Simulation summary

PBEsol+D3(BJ) gives a 2D sheet of InGaSe₂ (space group No. 164) (layer count 1) (remark: doubtful) a VBM depth below vacuum of 6.09 eV.
SevenNet-0 (machine-learned potential) gives the (110) surface of Nb2Cr2CN (space group P4mm) (6.4 Å film) a surface energy per unit area of 2.02 J/m2.
PET-OMat-S (machine-learned potential) predicts that the (11-20) surface of CuFeOSe (space group P3m1) (5.2 Å film) (remark: not the ground state) has a surface energy per unit area of 0.37 J/m2.
DFT-PBEsol gives a (010) slab of Ta₂W₂Mo (space group No. 42) (4.6 Å thick) an average nearest-neighbor distance ⟨dNN⟩ of 2.622 Å, a separation of the film's two opposite outermost atomic planes of 2.304 Å and a shortest nearest-neighbor distance of 2.534 Å.
SevenNet-0 (machine-learned potential) gives a neutral vacant F site in CsRbFCl (space group No. 99) (relative to the pure elements, supercell of 32 atoms) a defect formation energy of 3.26 eV.
DFT-PBEsol gives a (110) slab of boron nitride (space group No. 216) (5.1 Å thick) an average nearest-neighbor distance ⟨dNN⟩ of 1.482 Å, a separation of the film's two opposite outermost atomic planes of 3.806 Å and a shortest nearest-neighbor distance of 1.455 Å.
PBE+D3(BJ) gives Br on the Se site (site 1 of 3) in NbMoSSe₃ (space group No. 156) (on 1 of 12 sublattice sites) an electronic DOS in a window of about ±0.4 eV centered on the Fermi energy of 0.386 states/eV per atom.
DFT-HSE06 predicts that a (0001) film of MgTiO3 (about 9 Å thick) has a calculated minimum direct energy gap of 3.695 eV.
DFT-PBE gives B₆AsP₂Sb₃ (space group No. 157) (remark: doubtful) a static dielectric constant κ of 10.9.
MACE-MPA-0 (machine-learned potential) predicts that HfTiZr₂O₈ (space group No. 21) has a cell volume per atom of 14.0 Å³ per atom.
DFT-HSE06 gives a sheet of CuI (space group P3m1) (2 layers) an electron affinity of 2.39 eV. Measurements on CuI (F-43m) find an electron affinity of 2.1 eV.
DFT-r2SCAN gives a 2D sheet of As₂SeS₂ (remark: doubtful: it includes the strain energy of another functional's geometry) a formation energy of -0.13 eV per atom.
DFT-PBEsol gives Li₂NbVF₆ (space group No. 146) (remark: doubtful) a volumetric mass density of 4.412 g/cm3, an average nearest-neighbor distance ⟨dNN⟩ of 1.986 Å, an a-axis length of 4.993 Å, a c-axis lattice parameter of 14.21 Å, an average nearest-neighbor distance around V (CN = 6) of 2.057 Å and an average nearest-neighbor distance around Nb (CN = 6) of 2.138 Å.
MACE-MPA-0 (machine-learned potential) gives a (110) slab of Co₂Pd (space group No. 139) (9.4 Å thick) a surface energy per unit area of 1.85 J/m2.
HSE06@PBE predicts that a (100) slab of In₂AlN₃ (space group No. 36) (15.3 Å thick) has a VBM depth below vacuum of 6.03 eV.
DFT-r2SCAN gives W₃MoS₄O₄ (space group No. 8) a hole conductivity effective mass (directional harmonic mean) of 0.527 m₀.